Calculations on As substituting for P in Zr5Sn3P in P63/mcm (1 in 4) with HSE06 hybrid DFT yield an electronic DOS in a window of about ±0.4 eV centered on the Fermi energy of 0.397 states/eV per atom.

Calculations on the Mo_Al⁰ defect (site 4 of 4) in Al4Ag2MoNb in Pmm2, orthorhombic (32-atom cell) with r²SCAN+SOC yield an electronic DOS in a window of about ±0.4 eV centered on the Fermi energy of 0.589 states/eV per atom.

Calculations on Pt substituting for Pd in SrPdIn in Pnma (1 in 8) with r2SCAN meta-GGA yield an electronic DOS in a window of about ±0.4 eV centered on the Fermi energy of 0.500 states/eV per atom.

With DFT (PBEsol), we obtain for NaCu4S4 in P-3m1 an electronic DOS in a window of about ±0.4 eV centered on the Fermi energy of 0.260 states/eV per atom.